Calculated properties

| compound | symmetry | case | theory | remark | result |
|---|---|---|---|---|---|
| CaAu₃Al₇ intermetallic | R3̄c | V_Ca× center, 44-atom supercell | r²SCAN | - | average outward displacement of the defect's nearest neighbors -0.011 Å; greatest distance moved by any host atom 0.044 Å |
| Hf₂SSe₃ | P2/m | sheet, 2-layer | HISS+SOC | - | electron affinity χ 4.94 eV |
| geikielite (MgTiO₃) | - | Zn_Ti center, 1/8 substitution | HSE06 | doubtful: it includes the strain energy of another functional's geometry | energy of substitution 10.26 eV |
| Ir₂ZnGa intermetallic | Fm3̄m | V_Ga× center, 32-atom supercell | HSE12s | doubtful | DOS within ~0.4 eV of EF 0.249 states/eV per atom |